| Formula | Case | Theory | Remark | Result |
|---|---|---|---|---|
| reactant complex (RC) for the ligand-exchange reaction SiH2I2 + AlCl3 → SiHClI2 + AlHCl2 in the gas phase | S = 0 | ωB97M-V//ωB97X-D3(BJ) | not checked against measurements | ΔH_298 with respect to the isolated reactants -44.6 kJ mol⁻¹ |
| Si(100) 2×1 with both atoms of every dimer bearing one H, and I in place of 5.1 H per nm² | surface unit cell of 1.18 nm² | r2SCAN+rVV10 | from a provisional projection | mean ICOHP in the starting surface of the silicon–silicon back bonds that remain intact, surface Si subsequently bonded to 1 added I -5.35 eV; mean ICOHP of remaining silicon–silicon back bonds after the modification at surface Si attached to 1 added I -5.26 eV |